Computed values

Within hybrid DFT (HSE06), AgV2(PO4)(P2O7) (C2/c) is found to have a high-frequency dielectric constant of 3.27, a refraction index of 1.81, a birefringence of 0.096, a sub-gap reflectivity R of 0.083 and an electronic polarizability volume of 20.4 Å³ per formula unit.
Within hybrid DFT (HSE06), Ruddlesden-Popper Rb3Cd2Cl7 is found to have a high-frequency dielectric constant of 2.77, a refraction index of 1.66, a birefringence of 0.014, a sub-gap reflectivity R of 0.062 and an electronic polarizability volume of 31.2 Å³ per formula unit.
Within hybrid DFT (HSE06), AgScCr2O8 (I-4m2) is found to have a high-frequency dielectric constant of 4.89, a refraction index of 2.21, a birefringence of 0.108, a sub-gap reflectivity R of 0.142 and an electronic polarizability volume of 19.9 Å³ per formula unit.
topaz-type Al2GeO4F2 was studied in hybrid DFT (HSE06), where its high-frequency dielectric constant equals 2.70, its refraction index equals 1.64, its birefringence equals 0.001, its sub-gap reflectivity R equals 0.059 and its electronic polarizability volume equals 7.87 Å³ per formula unit.
Within DFT (r2SCAN), alpha-TaO(PO4) is found to have a high-frequency dielectric constant of 3.72, a lattice contribution to the static dielectric constant of 7.82, a refraction index of 1.93, a birefringence of 0.053, a sub-gap reflectivity R of 0.100 and an electronic polarizability volume of 9.43 Å³ per formula unit.
Within DFT (r2SCAN), SrB2S4 (R-3) is found to have a high-frequency dielectric constant of 4.20, a lattice contribution to the static dielectric constant of 4.68, a refraction index of 2.05, a birefringence of 0.409, a sub-gap reflectivity R of 0.118 and an electronic polarizability volume of 19.5 Å³ per formula unit.
Na5MoO4N (Cmcm) was studied in hybrid DFT (HSE06), where its high-frequency dielectric constant equals 2.96, its refraction index equals 1.72, its birefringence equals 0.018, its sub-gap reflectivity R equals 0.070 and its electronic polarizability volume equals 14.1 Å³ per formula unit.
Within hybrid DFT (HSE06), Ag3InF6 (R-3c) is found to have a high-frequency dielectric constant of 2.53, a refraction index of 1.59, a birefringence of 0.015, a sub-gap reflectivity R of 0.052 and an electronic polarizability volume of 12.7 Å³ per formula unit.
Ni3VO4(AsO4) (C2/m) was studied in r²SCAN+U and HSE06, where its high-frequency dielectric constant equals 4.27, its lattice contribution to the static dielectric constant equals 4.34, its refraction index equals 2.07, its birefringence equals 0.029, its sub-gap reflectivity R equals 0.121 and its electronic polarizability volume equals 17.2 Å³ per formula unit.
SrCu2(BO3)2 (I-42m) was studied in hybrid DFT (HSE06), where its high-frequency dielectric constant equals 3.02, its refraction index equals 1.74, its birefringence equals 0.238, its sub-gap reflectivity R equals 0.073 and its electronic polarizability volume equals 13.0 Å³ per formula unit.
Within hybrid DFT (HSE06), PtB2S4O16 (P-1) is found to have a high-frequency dielectric constant of 2.57, a refraction index of 1.60, a birefringence of 0.135, a sub-gap reflectivity R of 0.053 and an electronic polarizability volume of 23.2 Å³ per formula unit.
Within DFT (r2SCAN), Y2Cu2O2SeS (P4mm) is found to have a high-frequency dielectric constant of 6.73, a lattice contribution to the static dielectric constant of 13.3, a refraction index of 2.59, a birefringence of 0.217, a sub-gap reflectivity R of 0.197 and an electronic polarizability volume of 19.8 Å³ per formula unit.